Calculations on gaseous ZrCl3(hmds) (name: (bis(trimethylsilyl)amido)trichlorozirconium) with ωB97M-V//ωB97X-D3(BJ) yield a proportion of Zr 4d character in the extra electron's orbital in the optimised anion structure of 73 %, a proportion of Cl 3p character in the extra electron's orbital in the optimised anion structure of 9 %, a proportion of Zr 5s character in the extra electron's orbital in the optimised anion structure of 7 %, a proportion of the added electron's orbital lying outside the occupied shells of the free atoms at the optimized anion geometry of 6 % and an rms radius of the added electron's orbital at the anion equilibrium geometry of 1.7 Å.